Simulation summary

Within PBEsol, a Sn-on-Sb substitution (Sn_Sb) in Hf4SbAs2P (P-6m2, No. 187) (1 in every 4 substituted) is found to have an electronic density of states near the Fermi level (within about 0.4 eV) of 0.317 states/eV per atom.
Cd substituting for Ca in SrCaRh2Ge2 (P4mm) (1 in 4) was studied in r2SCAN+D3(BJ)-ATM+SOC, where its electronic density of states near the Fermi level (within about 0.4 eV) equals 0.494 states/eV per atom.
Within PBEsol, the (001) facet of Pd4Te (P-421c, No. 114) (t_film = 5.7 Å) is found to have a specific surface energy of 1.31 J/m2.
Within r²SCAN, the (001) facet of Pd2Ni (Immm, No. 71) (t_film = 12.2 Å) is found to have a specific surface energy of 1.78 J/m2.
The (001) facet of MnAlSi (P4/nmm, No. 129) (t_film = 17.1 Å) was studied in v2-sregTM, where its net magnetization equals 0.63 μB/atom.
A neutral native Ti interstitial (Ti_i) in TiAl7 (C2/m, No. 12) (32 atoms per supercell) was studied in r²SCAN, where its electronic density of states near the Fermi level (within about 0.4 eV) equals 0.460 states/eV per atom.
The (010) facet of Y6As5Bi (C2/m, No. 12) (t_film = 6.2 Å) was studied in PBEsol, where its specific surface energy equals 1.61 J/m2.
Within HSE06, MgGaAs (C2, No. 5) (remark: doubtful: it includes the strain energy of another functional's geometry) is found to have a heat of formation of -0.41 eV per atom.
Within HISS, the (11-20) surface of HgZn2Se2Te (P3m1) (8.4 Å film) is found to have a theoretical Eg of 2.33 eV.
Within r²SCAN, the (10-11) facet of FeCo2Ni2 (R-3m, No. 166) (t_film = 4.2 Å) is found to have a net magnetization of 1.64 μB/atom.
Within BEEF-vdW, a Pb-on-Ti substitution (Pb_Ti) in Ti3Ni4 (R-3, No. 148) (1 in every 12 substituted) (remark: doubtful: it includes the strain energy of another functional's geometry) is found to have a substitutional energy of 1.51 eV.
The (010) surface of MnFeS3 (P21/m) (4.8 Å film) was studied in r²SCAN, where its theoretical Eg equals 0.00 eV.
Within PET-OMAD-S (machine-learned potential), the (0001) facet of Ta5W2 (R-3m, No. 166) (t_film = 6.5 Å) is found to have a specific surface energy of 3.30 J/m2.
An Au-on-Rh substitution (Au_Rh) (site 1 of 3) in Sc2Ir3Rh3B4 (P2/m, No. 10) (1 in every 6 substituted) was studied in PBEsol, where its electronic density of states near the Fermi level (within about 0.4 eV) equals 0.401 states/eV per atom.
A (10-10) slab of Y6MnSn2 (around 14 Å in thickness, indices relative to the ordered structure's axes, outermost Sn exchanged for Ge) was studied in r²SCAN, where its net magnetization equals 0.01 μB/atom.
MgCd3Te3Se (R3m, No. 160) was studied in SCAN, where its heat of formation equals -0.67 eV per atom.
Within PBEsol, the (10-11) surface of Fe3GaAl (R-3m) (12.5 Å film) is found to have a theoretical Eg of 0.00 eV.
Within N12, a neutral In-site vacancy (V_In) (next to 1 N) in In5NP4 (I-4, No. 82) (30 atoms per supercell) (remark: doubtful) is found to have a net spin magnetisation per cell of 0.000 Bohr magnetons and a max. atomic spin moment ms of 0.000 Bohr magnetons.
Within SevenNet-0 (machine-learned potential), a neutral Ag-site vacancy (V_Ag) (4-fold site) in Ag5InF8 (I-4, No. 82) (28-atom host supercell, chemical potentials taken from the elemental phases) is found to have a formation energy of 0.75 eV.
ZrHf2S6 (P-31m, No. 162) was studied in HSE06+D3(BJ) (remark: doubtful: it includes the strain energy of another functional's geometry), where its heat of formation equals -1.85 eV per atom.
Within HSEsol, a neutral Ru-on-vanadium antisite defect (Ru_V) in VRuCoPt (Pmmm, No. 47) (32 atoms per supercell) is found to have an electronic density of states near the Fermi level (within about 0.4 eV) of 0.518 states/eV per atom.
A (10-11) film of Fr2BiF6 (about 8 Å thick (on the ordered crystal's own axes), with Br for the outermost F) was studied in PBEsol, where its electronic density of states near the Fermi level (within about 0.2 eV) equals 0.223 states/eV per atom.
Within PBEsol, BaRh2In (R-3m, No. 166) is found to have a second-order elastic constant C13 of 19.70 GPa, a second-order elastic constant C33 of 85.59 GPa, a second-order elastic constant C44 of 11.99 GPa, a ν (Hill average) of 0.321, a polycrystalline longitudinal sound velocity of 3.730 km/s and a polycrystalline transverse sound velocity of 1.914 km/s.
The (010) facet of Li3TaO4 (trilithium tantalate) (C2/m, No. 12) (t_film = 7.6 Å) was studied in mBEEF, where its E_vac − E_CBM equals 4.95 eV.
Within r²SCAN, the (100) facet of ordered Sn0.5Ge0.5Te (Fdd2, No. 43) (t_film = 15.1 Å) is found to have an E_vac − E_CBM of 4.22 eV.
Within optB88-vdW, a Cd-on-Al substitution (Cd_Al) in YAlGe (I4/mmm, No. 139) (1 in every 10 substituted) (remark: doubtful: it includes the strain energy of another functional's geometry) is found to have a substitutional energy of 0.35 eV.
An I-on-Br substitution (I_Br) in Rb2SeBr4 (I4/mmm, No. 139) (1 in every 16 substituted) was studied in B3PW91, where its theoretical widest band gap in the vicinity of the Fermi level equals 3.304 eV and its theoretical electronic gap between occupied and empty levels equals 3.304 eV.
Within PBEsol, a neutral Ir-site vacancy (V_Ir) in TiIrCoAl (P4mm, No. 99) (32 atoms per supercell) is found to have an electronic density of states near the Fermi level (within about 0.4 eV) of 0.601 states/eV per atom.
BaRhPd2Ga4 (R-3m) was studied in PBEsol, where its heat of formation equals -0.63 eV per atom.
Within r²SCAN, MgVCo2 (P4/mmm, No. 123) is found to have a heat of formation of -0.05 eV per atom.
Within optB88-vdW, HfFe2Al (Immm, No. 71) is found to have a theoretical Eg of 0.00 eV.
Within r²SCAN, the (010) surface of MgCdZn3Te5 (Cm) (8.8 Å film) is found to have a theoretical Eg (direct) of 2.342 eV.